At the r²SCAN level, InSb:O (F-43m, N_O = 2.3×10²⁰ cm⁻³, 1.56% of Sb sites) (charge-neutral periodic doping, cell fixed to the undoped r2SCAN+rVV10 lattice, dopant site symmetry -43m) (remark: not checked against measurements) shows a mean nearest-neighbor distance of O of 2.342 Å, a displacement of O from the lattice site of 0.00 Å and a mean nearest-neighbor distance of the replaced atom in the undoped host of 2.824 Å.